First-principles data

Calculations on the tetragonal Zr₂RuGe₂ (100) surface (P4/mbm) (6.4 Å film) with PBEsol yield a surface energy of 2.10 J/m2.

Calculations on the tetragonal BaIr₂As₂ (101) surface (I4/mmm) (15.4 Å film) with r²SCAN yield a surface energy of 0.83 J/m2.